[PBEsol] Si: the Si(001) surface with 1 Al and 3 H added, structure 6728a0: ΔE vs. initial structure = -0.20 eV